Mg₃ZnO₄ [#160], Ag dopant on a Mg site (AgMg) (site 2 of 6), 16.7% Ag by HSE06 hybrid DFT (remark: doubtful) → computed largest gap near E_F 1.771 eV
TlInBr3 [R3], Hg substituting for In (site 2 of 2), 1 in 6 by DFT (PBEsol) (remark: doubtful: the moment doesn't fit the electron count, so bands are partly filled on this k-mesh) → computed largest gap near E_F 0.263 eV, computed energy gap between occupied and unoccupied states 0.000 eV
Pb7S3Se4 [C2/m] by HSE06 hybrid DFT (remark: doubtful: the k-mesh, or the interpolation on it, may be too coarse) → computed largest gap near E_F 0.794 eV
Mo5Se8Te2, sheet by r2SCAN+rVV10 → computed largest gap near E_F 1.426 eV, computed energy gap between occupied and unoccupied states 1.426 eV
LiYF₄ (lithium yttrium tetrafluoride) [#88], neutral Li on the Y site (LiY), 24-atom cell by r2SCAN meta-GGA (remark: doubtful: the cell, or its vacuum, may be too small for this result) → computed largest gap near E_F 7.351 eV, computed energy gap between occupied and unoccupied states 0.627 eV [experimental value: undoped LiYF4 (scheelite, I41/a): band gap = 10.0 eV]
Ba₆SSe₅ [#12], Sb dopant on a Se site (SbSe) (site 2 of 3), 1 in 20 by HISS (remark: doubtful) → computed largest gap near E_F 1.221 eV
gamma-tungstia by DD-r2SCANH → computed largest gap near E_F 3.517 eV, computed energy gap between occupied and unoccupied states 3.517 eV [experimental value: band gap = 2.7 eV]
Al₂Te₂ClI [#8], Si dopant on an Al site (SiAl) (next to 1 Cl), 1 in 12 by v2-sregTM → computed largest gap near E_F 1.351 eV, computed energy gap between occupied and unoccupied states 0.000 eV
Sr3InCrO6 [R-3c], Tl substituting for In, 1 in 4 by evGW0@r2SCAN (remark: not the ground state) → computed largest gap near E_F 2.488 eV, computed energy gap between occupied and unoccupied states 2.488 eV
RaB2PbO6 [R-3], Zn substituting for B, 1 in 8 by HSE06 hybrid DFT → computed largest gap near E_F 1.980 eV, computed energy gap between occupied and unoccupied states 0.747 eV, cell spin magnetic moment 1 μ_B, maximum local spin moment 0.241 μ_B
2H-BaNiO3 [P63/mmc], Ta substituting for Ni, 1 in 6 by r2SCAN meta-GGA → computed largest gap near E_F 1.275 eV, computed energy gap between occupied and unoccupied states 0.000 eV
AgNCO [P21/m], Pd substituting for Ag, 1 in 8 by PBEsol0 (remark: doubtful) → computed largest gap near E_F 2.762 eV